Simulation summary

Formula & Space group & Functional & Remark & ΔH$_{f}$ [eV per atom] & experiment \\
\hline
SnCdK$_{2}$S$_{4}$ & C2, no. 5 & DFT (PBEsol) & - & -0.87 & - \\
BiHgBaNa & F$\bar{4}$3m, no. 216 & PBEsol+D3(BJ) & doubtful: it includes the strain energy of another functional's geometry & -0.63 & - \\
Ni$_{3}$Co$_{3}$W$_{2}$ & R32, no. 155 & r2SCAN meta-GGA & doubtful: the reference from which the result counts may be unsound & 0.11 & - \\
Pt$_{5}$V$_{4}$Nb & P4/mmm, no. 123 & SOGGA & doubtful: it includes the strain energy of another functional's geometry & -0.58 & - \\
PtCo$_{2}$ & Pnma, no. 62 & DFT-LDA & doubtful: it includes the strain energy of another functional's geometry & 0.01 & - \\
ZrTeSe$_{4}$ & P2/m, no. 10 & rev-vdW-DF2 & - & -0.67 & - \\
ZnMg$_{2}$N$_{2}$ & I4/mmm, no. 139 & DFT-LDA & - & -0.65 & - \\
NbTa$_{2}$Sr$_{4}$LiO$_{12}$ & I4/mmm, no. 139 & DFT (PBEsol) & - & -2.98 & - \\
Cu6AuSn & P-6m2 & HSE06 hybrid DFT & - & -0.06 & - \\
Pt$_{7}$V & I4/mmm, no. 139 & MS1 & doubtful: it includes the strain energy of another functional's geometry & -0.32 & - \\
ZnHg$_{2}$STe$_{2}$ & P3m1, no. 156 & DFT (PBEsol) & - & -0.27 & - \\
ordered YPt$_{2}$In$_{0.5}$Ga$_{0.5}$ & P$\bar{3}$m1, no. 164 & SevenNet-l3i5 (machine-learned potential) & - & -1.01 & - \\
InNiLi$_{2}$ & F$\bar{4}$3m, no. 216 & WC & doubtful: it includes the strain energy of another functional's geometry & -0.20 & - \\
SnGeTe2 & R3m & DFT-LDA & doubtful: it includes the strain energy of another functional's geometry & -0.10 & - \\
CoRh & P4mm, no. 99 & BEEF-vdW & doubtful: it includes the strain energy of another functional's geometry & 0.09 & - \\
chalcopyrite cadmium germanium diarsenide & - & DFT-LDA & - & -0.05 & formation enthalpy -0.168 eV/atom \\
Na$_{4}$H$_{4}$ClF$_{7}$ & Cm, no. 8 & DFT (PBEsol) & - & -2.14 & - \\
NiSrGe$_{3}$ & I4mm, no. 107 & DFT (PBEsol) & - & -0.53 & - \\
Al2SiSe & I-42d & DFT-LDA & - & -0.28 & - \\
molybdenum digermanide (MoGe$_{2}$) & P6$_{2}$22, no. 180 & rSCAN & - & -0.06 & - \\
InAgKCl$_{6}$ & C2, no. 5 & HSE06 hybrid DFT & doubtful: it includes the strain energy of another functional's geometry & -1.12 & - \\
K$_{2}$CsOCl & P4/mbm, no. 127 & optB88-vdW & - & -1.78 & - \\
double perovskite CoFeLa$_{2}$O$_{6}$ & R$\bar{3}$, no. 148 & HSE06 hybrid DFT & - & -2.62 & - \\
ordered Ru$_{2}$Si$_{0.75}$Ge$_{0.25}$ & Pm, no. 6 & DFT (PBEsol) & - & -0.35 & - \\